Computed values

Task: estimate the r²SCAN result for Ga2GeTe [I-42d] (remark: doubtful).
Answer: average ε∞ 13.82 and isotropically averaged refractive index n(λ → ∞) 3.718

Task: estimate the GGA-PBEsol result for Mn2Ge [P63/mmc] (+1.5% shear strain between [0001] and [11-20]).
Answer: net magnetic moment μ 1.35 Bohr magnetons per atom

Q: What does BEEF-vdW give for WMoS2Se2 [P-6m2]?
A: The V/N is 20.9 Å³/atom.

Task: estimate the r²SCAN result for Tl2In3P3S3 [Pm].
Answer: formation enthalpy -0.31 eV atom⁻¹

Task: estimate the rSCAN result for Cu2ZnHfS4 [I-42m] (remark: doubtful).
Answer: hole eff. mass (directional harmonic avg.) 1.797 m0

Task: estimate the DFT-LDA result for Ca3S2Se [P-3m1].
Answer: electron effective mass m* 0.40 m0

Q: What does PET-OMAD-S (machine-learned potential) give for Hf4Al2Si3Ge [Cm]?
A: The S-wave velocity of the polycrystalline material is 2.804 km/s and the ΘD (elastic) is 363.5 K.

Q: What does HSE give for SnPb3STe3 [Pmm2]?
A: The formation enthalpy is -0.43 eV atom⁻¹.